First-principles data

formula  case  functional  remark  log10 of the rate constant in s⁻¹ for reaction from the adsorbed state at 25 °C  log10 of the rate constant in s⁻¹ for reaction from the adsorbed state at 250 °C  log10 of the rate constant in s⁻¹ for reaction from the adsorbed state at 600 °C
amorphous SiO2 surface bearing 1.4 free OH groups per square nanometer  etch step (*O)3Si(OH) + HF(g) + NH3(g) → (*O)3SiF + H2O(g) + NH3(g) (HF replacing OH, with NH3 as the proton's relay), at the Si atom initially coordinated to four O atoms at 1.62, 1.63, 1.65 and 1.66 Å, breaking the 1.62 Å bond, 1.45 nm² supercell  transition-state theory on RPBE//r²SCAN+rVV10  r2SCAN+rVV10 missed its lab check on barriers; a lower path may exist; one patch of a glass that a learned potential made; one site of one small amorphous model; the surface is metastable, as it has a lower form  0.5  6.1  9.1